Ca₅PbSe₆ (space group C2/m); r2SCAN+rVV10; mean Bader basin volume (Ca): 13.9 Å³; mean Bader basin volume (Pb): 24.6 Å³; mean Bader basin volume (Se): 37.2 Å³
Ca₂IrPtZn (space group Imm2); r2SCAN; width of hyperbolic range: 0.00 eV; mean interband ε2 from 800 to 2500 nm: 20
V₄CrMn₅ (space group P4/mmm); r2SCAN; interband ε2 (3 eV): 22; interband ε2 (5 eV): 9.6
UHICl (space group R3m); r2SCAN+rVV10; energy above hull: 15 meV/atom; cohesive energy: 4.14 eV/atom; density: 6.72 g/cm³; formation energy with spin-orbit coupling: -1.329 eV/atom
BaAu5Ge2 (space group Immm); r2SCAN; electrons per atom (filled shells, Ba 5p): 6.0; band centre from the Fermi level (filled shells, Ba 5p): -13.56 eV; electrons per atom (filled shells, Au 5d): 9.7; band centre from the Fermi level (filled shells, Au 5d): -4.50 eV; electrons per atom (filled shells, Ge 4s): 1.7; band centre from the Fermi level (filled shells, Ge 4s): -8.75 eV
InP₄N₇ (space group Pmn2₁); r2SCAN; bulk over shear modulus: 1.22; longitudinal sound speed: 7.94 km/s; transverse sound speed: 4.97 km/s; mean sound speed: 5.47 km/s; Debye temperature: 714 K; minimum lattice thermal conductivity: 1.9 W/(m K)
NaBi₃O₂(AsO₄)₂ (space group P1); HSE06; computed band gap: 4.04 eV
CsNpS2 (space group P63/mmc); HSE06; computed least direct gap: 1.30 eV
MnRuP (space group Pnma); r2SCAN; states at the Fermi level per eV per atom of its element (Mn 3d): 0.057; states at the Fermi level per eV per atom of its element (Ru 4d): 0.067; states at the Fermi level per eV per atom of its element (P 3p): 0.024
CuGaZrSe₃ (space group Cmcm); r2SCAN; mean Bader basin volume (Cu): 13.2 Å³; mean Bader basin volume (Ga): 21.3 Å³; mean Bader basin volume (Zr): 13.5 Å³; mean Bader basin volume (Se): 28.2 Å³
Cs₂Hg₂NpSe₅ (space group P2/c); r2SCAN+rVV10; mean Bader basin volume (Cs): 38.6 Å³; mean Bader basin volume (Hg): 26.0 Å³; mean Bader basin volume (Np): 20.5 Å³; mean Bader basin volume (Se): 35.7 Å³
Sm₅Ir₂O₁₂ (space group C2/m); r2SCAN; nearest neighbours (Ir–O): 1.95 Å; nearest neighbours (Sm–O): 2.35 Å
Ba₃Sc₂H₂O₅ (space group I4/mmm); r2SCAN; nearest neighbours (Sc–O): 2.00 Å; nearest neighbours (Sc–H): 2.46 Å; nearest neighbours (Ba–O): 2.65 Å
MgRh₄Zn₈ (space group I4/mmm); r2SCAN; volume: 15.2 Å³ per atom
Tl₄Y₃PuSe₈ (space group R3̄m); HSE06; computed band gap: 1.84 eV
La₆CoPdPt₂ (space group R3); r2SCAN; interband ε2 (0.5 eV): 70; interband ε2 (0.75 eV): 47; interband ε2 (1 eV): 38; interband ε2 (1.25 eV): 27; interband ε2 (1.5 eV): 23; interband ε2 (2 eV): 17